Formula, Space group, Theory, Result
Rb2NpO2Br4, #12, r2SCAN+U, magnitude of e²qQ/h at the O site 0.910 MHz; position of the highest-frequency peak in the oxygen NQR spectrum 0.273 MHz; principal EFG component Vzz at the Br site 12.0 ×10²¹ V/m²; asymmetry parameter of the electric field gradient at Br 0.97; magnitude of e²qQ/h at the Br site 89.6 MHz; position of the highest-frequency peak in the bromine NQR spectrum 51.3 MHz
MgNi4As2, #136, r²SCAN, magnitude of e²qQ/h at the Ni site 6.30 MHz; position of the highest-frequency peak in the nickel NQR spectrum 3.21 MHz; principal EFG component Vzz at the As site 5.58 ×10²¹ V/m²; asymmetry parameter of the electric field gradient at As 0.48; magnitude of e²qQ/h at the As site 41.9 MHz; position of the highest-frequency peak in the arsenic NQR spectrum 21.8 MHz